DFT results

Task: estimate the r2SCAN+rVV10 result for hydroxylated monoclinic ZrO2(-111), with 4.5 bridging OH per nm², after replacing 4.5 OH per nm² by Br (1.33 nm² cell) (remark: from a provisional projection).
Answer: ICOHP_avg,before of retained Zr–O back bonds for surface Zr that ends up bonded to 1 added Br -3.95 eV and mean ICOHP of remaining zirconium–oxygen back bonds after the modification at surface Zr attached to 1 added Br -4.03 eV

Q: What does r2SCAN+rVV10 give for the previously adsorbate-free (110) face of rutile-structure SnO2 loaded with 0.8 HCl per square nanometer (in-plane supercell area: 1.29 nm2) (remark: from a provisional projection; sensitive to the slab's thickness)?
A: The ICOHP_avg,before of retained Sn–O back bonds for surface Sn that ends up bonded to 1 added Cl is -5.00 eV and the mean ICOHP of remaining tin–oxygen back bonds after the modification at surface Sn attached to 1 added Cl is -4.38 eV.

Task: estimate the r2SCAN+rVV10 result for a rearranged form of bare β-Ga2O3(010), after replacing 2.9 O per nm² by S (in-plane supercell area: 1.37 nm2) (remark: from a provisional projection).
Answer: ICOHP_avg,before of retained Ga–O back bonds for surface Ga that ends up bonded to 1 added S -4.02 eV and mean ICOHP of remaining gallium–oxygen back bonds after the modification at surface Ga attached to 1 added S -4.08 eV

Q: What does r2SCAN+rVV10 give for InGaZnO4 (amorphous, initially bare) after 2-for-1 substitution of Br for O at 6.0 O sites per square nanometer (in-plane supercell area: 1.16 nm2) (remark: a rebuilt layer, which a real surface needn't reach; from a provisional projection; one patch of a glass that a learned potential made)?
A: The ICOHP_avg,before of retained In–O back bonds for surface In that ends up bonded to 1 added Br is -4.15 eV and the mean ICOHP of remaining indium–oxygen back bonds after the modification at surface In attached to 1 added Br is -4.26 eV.

Q: What does r2SCAN+rVV10 give for an otherwise bare amorphous Al2O3 slab carrying 7.2 adsorbed HF per nm² (in-plane supercell area: 1.11 nm2) (remark: a rebuilt layer, which a real surface needn't reach; from a provisional projection; one patch of a glass that a learned potential made)?
A: The ICOHP_avg,before of retained Al–O back bonds for surface Al that ends up bonded to 1 added F is -6.15 eV and the mean ICOHP of remaining aluminum–oxygen back bonds after the modification at surface Al attached to 1 added F is -5.73 eV.

Task: estimate the r2SCAN+rVV10 result for hydroxylated m-HfO2(-111) (2.3 nm⁻² terminal OH, 2.3 nm⁻² bridging OH) with 3.1 nm⁻² adsorbed HF (in-plane supercell area: 1.31 nm2) (remark: from a provisional projection).
Answer: ICOHP_avg,before of retained Hf–O back bonds for surface Hf that ends up bonded to 1 added F -4.82 eV and mean ICOHP of remaining hafnium–oxygen back bonds after the modification at surface Hf attached to 1 added F -4.32 eV

Q: What does r2SCAN+rVV10 give for TiN(111), with a full layer of O in the places of the next N, after adsorbing 9.7 F per nm² (in-plane supercell area: 0.93 nm2) (remark: a rebuilt layer, which a real surface needn't reach; from a provisional projection)?
A: The avg. ICOHP(Ti–O) before modification (intact back bonds, lifted surface Ti bound to 3 added F) is -4.21 eV and the mean ICOHP of unbroken Ti–O backbonds after surface modification (lifted surface Ti bound to 3 added F) is -4.17 eV.

Q: What does r2SCAN+rVV10 give for initially clean rutile TiO2(110) with 5.2 O atoms per nm² each replaced by 2 Cl atoms (in-plane supercell area: 1.15 nm2) (remark: a rebuilt layer, which a real surface needn't reach; from a provisional projection; sensitive to the slab's thickness)?
A: The avg. ICOHP(Ti–O) before modification (intact back bonds, lifted surface Ti bound to 4 added Cl) is -4.78 eV and the mean ICOHP of unbroken Ti–O backbonds after surface modification (lifted surface Ti bound to 4 added Cl) is -4.79 eV.

Q: What does r2SCAN+rVV10 give for F-substituted α-cristobalite SiO2(101) (4.9 F/nm² before substitution, 0.6 O/nm² removed, 2 F added per O removed) (in-plane supercell area: 1.63 nm2) (remark: from a provisional projection)?
A: The ICOHP_avg,before of retained Si–O back bonds for surface Si that ends up bonded to 1 added F is -9.09 eV and the mean ICOHP of remaining silicon–oxygen back bonds after the modification at surface Si attached to 1 added F is -9.21 eV.

Task: estimate the r2SCAN+rVV10 result for initially clean MgO(100) with 17.0 adsorbed HF molecules per nm² (in-plane supercell area: 1.41 nm2) (remark: a rebuilt layer, which a real surface needn't reach; from a provisional projection).
Answer: ICOHP_avg,before of retained Mg–O back bonds for surface Mg that ends up bonded to 1 added F -1.41 eV and mean ICOHP of remaining magnesium–oxygen back bonds after the modification at surface Mg attached to 1 added F -1.39 eV

Q: What does r2SCAN+rVV10 give for HCl-adsorbed bixbyite In2O3(111) (10.1 HCl/nm², initially bare) (in-plane supercell area: 1.78 nm2) (remark: a rebuilt layer, which a real surface needn't reach; from a provisional projection)?
A: The ICOHP_avg,before of retained In–O back bonds for surface In that ends up bonded to 1 added Cl is -3.73 eV and the mean ICOHP of remaining indium–oxygen back bonds after the modification at surface In attached to 1 added Cl is -3.36 eV.

Q: What does r2SCAN+rVV10 give for hydroxylated bixbyite Y2O3(111) with a bridging OH coverage of 3.1 per nm², in which 1.0 OH per nm² have been replaced by Cl (in-plane supercell area: 1.94 nm2) (remark: from a provisional projection)?
A: The ICOHP_avg,before of retained Y–O back bonds for surface Y that ends up bonded to 1 added Cl is -3.66 eV and the mean ICOHP of remaining yttrium–oxygen back bonds after the modification at surface Y attached to 1 added Cl is -3.72 eV.

Task: estimate the r2SCAN+rVV10 result for a wurtzite ZnO(10-10) slab with 1.5 hydrogen atoms adsorbed per square nanometer of its initially bare face (in-plane supercell area: 1.34 nm2) (remark: from a provisional projection).
Answer: ICOHP_avg,before of retained Zn–O back bonds for surface Zn that ends up bonded to 1 added H -2.41 eV and mean ICOHP of remaining zinc–oxygen back bonds after the modification at surface Zn attached to 1 added H -1.40 eV

Q: What does r2SCAN+rVV10 give for a rearranged hydroxyl-terminated (OH) hexagonal La2O3(0001) slab after HCl adsorption at 5.0 molecules nm⁻² (in-plane supercell area: 1.20 nm2) (remark: a rebuilt layer, which a real surface needn't reach; from a provisional projection)?
A: The avg. ICOHP(La–O) before modification (intact back bonds, lifted surface La bound to 3 added Cl) is -3.36 eV and the mean ICOHP of unbroken La–O backbonds after surface modification (lifted surface La bound to 3 added Cl) is -3.08 eV.